Formula & Space group & System & Theory & Result & measured \\
\hline
TlSiI3 & R3c & - & r²SCAN & crystal density 4.84 g/cc; signed distance to the hull of all other phases (positive above) 198 meV atom⁻¹; cohesive energy per atom 2.43 eV atom⁻¹ & - \\
NiMnO(AsO$_{4}$) & C2/c & - & r2SCAN+U & crystal density 4.82 g/cc & - \\
Ca$_{2}$Pd$_{6}$Al$_{11}$ & R$\bar{3}$m & - & r²SCAN & crystal density 5.30 g/cc; cohesive energy per atom 4.28 eV atom⁻¹; total density of states (TDOS) at E$_{F}$ 0.33 per eV per atom & - \\
rock-salt europium sulfide & Fm$\bar{3}$m & - & PBE & crystal density 6.10 g/cc; cohesive energy per atom 4.68 eV atom⁻¹; total density of states (TDOS) at E$_{F}$ 0.51 per eV per atom & density 5.75 g/cm³ (cubic, theoretical density), cohesive energy 204.8 kcal/mol (298 K) \\
Cu$_{2}$IBr & P$\bar{4}$m2 & - & r2SCAN+rVV10 & crystal density 5.67 g/cc; signed distance to the hull of all other phases (positive above) 47 meV atom⁻¹; cohesive energy per atom 3.03 eV atom⁻¹ & - \\
RbAg4Br5 & I-4 & - & r²SCAN & crystal density 4.51 g/cc; signed distance to the hull of all other phases (positive above) 52 meV atom⁻¹; cohesive energy per atom 2.60 eV atom⁻¹ & - \\
NaBeP & P6$_{3}$/mmc & - & r²SCAN & crystal density 2.04 g/cc; signed distance to the hull of all other phases (positive above) -111 meV atom⁻¹; cohesive energy per atom 3.34 eV atom⁻¹ & - \\
Mn$_{3}$Ga & Pm$\bar{3}$m & - & r²SCAN & crystal density 6.83 g/cc; cohesive energy per atom 3.26 eV atom⁻¹; total density of states (TDOS) at E$_{F}$ 0.73 per eV per atom & Mn3Ga (tetragonal, I4/mmm): density 7184 kg/m³ (300 K, from X-ray cell) \\
As1 Bi1 Cl2 I4 & P$\bar{1}$ & - & r2SCAN+D4 & crystal density 4.73 g/cc; signed distance to the hull of all other phases (positive above) 36 meV atom⁻¹ & - \\
HfVGe & P4/nmm & - & r²SCAN & crystal density 10.20 g/cc; signed distance to the hull of all other phases (positive above) -102 meV atom⁻¹; cohesive energy per atom 5.66 eV atom⁻¹; total density of states (TDOS) at E$_{F}$ 0.36 per eV per atom & - \\
HgAu2(CN)4 & C2/m & - & r2SCAN+rVV10 & crystal density 6.09 g/cc; signed distance to the hull of all other phases (positive above) 521 meV atom⁻¹; cohesive energy per atom 4.81 eV atom⁻¹ & - \\
S$_{2}$O$_{3}$Cl$_{4}$ & P1 & without spin polarization & r2SCAN+D4 & crystal density 2.18 g/cc & - \\